Computed values

Crystal, Symmetry, System, Functional, Remark, Result
Ni₂Cu₅Zn₄, C2/m, (312̄) facet, RPBE, relaxed again to a volume 8% larger than its try's, H adsorption energy (RPBE) -0.34 eV; energy of adsorption of CH₃ (GGA-RPBE) 1.09 eV; difference in adsorption energy (H minus CH₃) calculated with the RPBE functional -1.43 eV
half-Heusler MgPtSb, F4̄3m, (111) facet, RPBE, -, H adsorption energy (RPBE) -0.32 eV; energy of adsorption of CO (GGA-RPBE) -0.99 eV; difference in adsorption energy (H minus CO) calculated with the RPBE functional 0.67 eV
Th₇Rh₃, P6₃mc, (101̄0) facet, RPBE, -, H adsorption energy (RPBE) -0.60 eV
SrIr₃B₂, P6/mmm, (101̄1) facet, RPBE, -, H adsorption energy (RPBE) -0.62 eV
Mg₂Cu, Fddd, (001) facet, RPBE, -, H adsorption energy (RPBE) -0.15 eV
Zr2GeAs3, Pmc21, (010) surface, RPBE, -, H adsorption energy (RPBE) -0.30 eV
MgCu3ZnIn, R3m, (10-11) surface, RPBE, -, H adsorption energy (RPBE) -0.15 eV; energy of adsorption of CH₃ (GGA-RPBE) 1.04 eV; difference in adsorption energy (H minus CH₃) calculated with the RPBE functional -1.19 eV
RhCu₂Be₂, P4/mmm, (001) facet, RPBE, -, H adsorption energy (RPBE) 0.05 eV
Ti2CuGa5, P4/mmm, (112) surface, RPBE, -, H adsorption energy (RPBE) -0.25 eV
LaPtGe₂, Immm, (105) facet, RPBE, -, H adsorption energy (RPBE) -0.14 eV; energy of adsorption of CH₃ (GGA-RPBE) 0.71 eV; difference in adsorption energy (H minus CH₃) calculated with the RPBE functional -0.85 eV
La₃Cu₄Ge₄, Immm, (121) facet, RPBE, relaxed again to a volume 8% larger than its try's, H adsorption energy (RPBE) -0.39 eV
ZrTiSb, I4/mmm, (001) facet, RPBE, -, H adsorption energy (RPBE) -0.16 eV
ErMn₂Ge₂, I4/mmm, (001) facet, RPBE, -, H adsorption energy (RPBE) -0.28 eV; N adsorption energy (RPBE) -0.33 eV; hydrogen adsorption energy minus nitrogen adsorption energy calculated with the RPBE functional 0.05 eV
LaCuBiSb, P4/nmm, (001) facet, RPBE, -, H adsorption energy (RPBE) -0.09 eV; energy of adsorption of CH₃ (GGA-RPBE) 0.65 eV; difference in adsorption energy (H minus CH₃) calculated with the RPBE functional -0.75 eV
ScPt3B, Cmm2, (001) surface, RPBE, -, H adsorption energy (RPBE) -0.19 eV; energy of adsorption of CH₃ (GGA-RPBE) 0.91 eV; difference in adsorption energy (H minus CH₃) calculated with the RPBE functional -1.10 eV
ErNi₂Si₂, P4/nmm, (112) facet, RPBE, -, H adsorption energy (RPBE) -0.39 eV; N adsorption energy (RPBE) -0.31 eV; hydrogen adsorption energy minus nitrogen adsorption energy calculated with the RPBE functional -0.08 eV
B1 ThAs, -, (100) facet, RPBE, -, H adsorption energy (RPBE) 0.27 eV; energy of adsorption of CO (GGA-RPBE) -0.46 eV; difference in adsorption energy (H minus CO) calculated with the RPBE functional 0.74 eV
MgPdSn, Pnma, (101) facet, RPBE, -, H adsorption energy (RPBE) -0.11 eV; energy of adsorption of CO (GGA-RPBE) -1.12 eV; difference in adsorption energy (H minus CO) calculated with the RPBE functional 1.01 eV
TiNbRe₂, Fm3̄m, (110) facet, RPBE, -, H adsorption energy (RPBE) -0.92 eV; energy of adsorption of OH (GGA-RPBE) -1.33 eV; difference in adsorption energy (H minus OH) calculated with the RPBE functional 0.41 eV
VP2, C2/m, (20-1) surface, RPBE, -, H adsorption energy (RPBE) -0.38 eV
MgAlSi, Pnma, (001) surface, RPBE, -, H adsorption energy (RPBE) -0.17 eV
MgPtIn, Pnma, (101) facet, RPBE, -, H adsorption energy (RPBE) 0.02 eV; energy of adsorption of CH₃ (GGA-RPBE) 0.72 eV; difference in adsorption energy (H minus CH₃) calculated with the RPBE functional -0.70 eV
TiNbPt₈, P3̄m1, (0001) facet, RPBE, -, H adsorption energy (RPBE) -0.27 eV; energy of adsorption of OH (GGA-RPBE) 1.09 eV; difference in adsorption energy (H minus OH) calculated with the RPBE functional -1.35 eV
Re₂RuOs₂, Ama2, (100) facet, RPBE, -, H adsorption energy (RPBE) -0.43 eV; N adsorption energy (RPBE) -1.23 eV; hydrogen adsorption energy minus nitrogen adsorption energy calculated with the RPBE functional 0.80 eV